First-principles data

cubic gadolinium oxide (110)/tetragonal magnesium fluoride (100) interface / r2SCAN+rVV10 / separation work: 0.975 J m⁻² / shortest nearest-neighbor distance across the interface: 1.95 Å / interfacial dipole energy: -2.02 eV